{"formula": "Ag₃RuHf₄", "sg": "P4/mmm", "xc": "DFT-r2SCAN", "bulk elastic modulus [GPa]": 141}
{"formula": "CdAg₂SiS₂Se₂", "sg": "C2", "xc": "PET-MAD-S 1.6 (machine-learned potential)", "bulk elastic modulus [GPa]": 52}